Calculated properties

With r2SCAN ΔSCF on r2SCAN+rVV10 geometries, we obtain for a C atom (bonded to 2 H, O and C) of intact adsorbed BuOH on Ru(0001) slab with an ordered (2×2) overlayer of O adatoms in threefold hcp positions (¼ monolayer) (surface concentration Γ = 0.99 nm⁻²) (remark: its lab check passed, but had no case like this) a core-level C 1s binding energy (from the Fermi level, calibrated to one measured line) of 286.19 eV.
With r2SCAN ΔSCF on r2SCAN+rVV10 geometries, we obtain for a C atom (in a molecule with no bond to the surface; bonded to H and 2 C) of intact adsorbed hexafluoroacetylacetone (enol) on amorphous SiO2 with 4.1 OH groups/nm² (surface concentration Γ = 0.69 nm⁻²) (remark: its lab check passed, but had no case like this; one small patch, and a learned potential made the glass; the surface is metastable, as it has a lower form) a core-level C 1s binding energy (from the vacuum level of the adsorbate-free surface, calibrated to one measured line) of 291.12 eV.
Calculations on a C atom (bonded to 3 H and N; one of 8 alike) of intact adsorbed Hf(NMe2)4 on uncovered (110) face of molybdenum (surface concentration Γ = 0.89 nm⁻²) with RPBE ΔSCF on r2SCAN+rVV10 geometries (remark: its lab check passed, but had no case like this; the hole is probably overscreened in this small cell; a charge-transfer final state, so the main line may lie higher) yield a core-level C 1s binding energy (from the Fermi level, calibrated to one measured line) of 286.46 eV.
Calculations on a C atom (bonded to 2 C and N) of intact adsorbed aniline on aminated monoclinic HfO2(001), with 3.8 bridging NH2 and 3.8 bridging OH per nm² (coverage 0.95 per nm²) with r2SCAN ΔSCF on r2SCAN+rVV10 geometries (remark: its lab check passed, but had no case like this; the surface is metastable, as it has a lower form) yield a core-level C 1s binding energy (from the vacuum level of the adsorbate-free surface, calibrated to one measured line) of 290.64 eV.